Simulation summary

Q: What does r2SCAN+rVV10 with HSE06 band edges give for fcc Pt(100) deposited on trigonal SrZn₂P₂(10-11), fit 3 (remark: this method failed a lab check: a barrier's change between two metals on one substrate)?
A: The φ_Bn is 0.506 eV and the φ_Bp is 0.940 eV.

Task: estimate the DD-r2SCANH with spin-orbit coupling result for wurtzite-derived MgGeN₂.
Answer: E_g^dir − E_g (DD-r2SCANH) 0.00 eV

Q: What does r2SCAN+rVV10 with HSE06 band edges give for cubic CaO(100)/NaCl-type NaH(100)?
A: The valence band lineup (CaO measured from NaH) is -0.422 eV and the conduction band lineup (CaO measured from NaH) is -0.00604 eV.

Q: What does r2SCAN+rVV10 give for cubic LaTe(100) with a hexagonal Nb₂AlC(10-10) overlayer?
A: The work per unit area to separate the interface into two free surfaces is 1.34 J m-2, the closest atomic contact across the interface is 2.72 Å and the contact potential difference (CPD) is 1.36 eV.

Task: estimate the r2SCAN+rVV10 with HSE06 band edges result for orthorhombic Hf₃AlN(021) deposited on tetragonal AgAlS₂(101) (remark: this method failed a lab check: a barrier's change between two metals on one substrate).
Answer: φ_Bn 0.748 eV and φ_Bp 2.44 eV

Task: estimate the r2SCAN+rVV10 result for cubic AlSb(110) with a tetragonal BaZrN₂(001) overlayer.
Answer: work per unit area to separate the interface into two free surfaces 0.364 J m-2, closest atomic contact across the interface 3.53 Å and interface dipole -1.49 eV

Task: estimate the r2SCAN+rVV10 result for cubic SrTiO₃(100) with an orthorhombic SrHfO₃(010) overlayer.
Answer: work per unit area to separate the interface into two free surfaces 3.04 J m-2, closest atomic contact across the interface 1.95 Å and interface dipole -2.71 eV

Q: What does r2SCAN+rVV10 give for C2/c ZrMo2O8(001) on I-42d CuInS2(110)?
A: The work per unit area to separate the interface into two free surfaces is 0.584 J m-2, the closest atomic contact across the interface is 2.21 Å and the interface dipole is 0.00482 eV.